Lu2CoMnO6 (space group P21/c) by PBE+U => formation energy -2.91 eV per atom
Ru3Sb (space group Pm-3m) by r²SCAN (remark: doubtful) => mean Fermi velocity 2.403 10⁵ m/s
AsB3O6 (space group C2), under uniaxial strain of +3% in the [001] direction by HSE06@PBE => theoretical smallest direct gap 6.247 eV
GaAlBP3 (space group C2221) by MACE-MPA-0 (machine-learned potential) => formation energy -0.31 eV per atom